Hf-Zr-Hg compound HfZr4Hg (P4/mmm), on the lattice of HfZr4Zn by rMS-RPBEl -> density of states within about 0.2 eV of the Fermi energy 1.240 states/eV per atom
quartz-type germanium(IV) oxide, -0.75% uniaxial strain along [1-100] by ωB97X -> computed minimum direct band gap 10.64 eV; vs experiment: unstrained GeO2 (hexagonal, quartz type, P3121): band gap = 6.6 eV
Ni2In-type barium difluoride, at 12 GPa by DFT-r2SCAN -> unit-cell edge length a 4.281 angstrom, c-axis length 5.530 angstrom, mass per unit volume 6.634 g/cm³, average nearest-neighbor distance 2.569 angstrom, minimum first-shell coordination distance d_min of Ba 2.472 angstrom, longest Ba–X distance (X = first-shell neighbor) 2.472 angstrom; vs experiment: BaF2 (phase not stated) at ambient pressure: density = 4.89 g/cm³ (cubic)
Ba2AgAu4Sb3 (P-4m2), +2.25% uniaxial strain along [110] by DFT-r2SCAN -> density of states within about 0.2 eV of the Fermi energy 0.266 states/eV per atom, strain-induced change in total energy 1.420 meV/atom, uniaxial stress σ (positive in tension) 0.844 GPa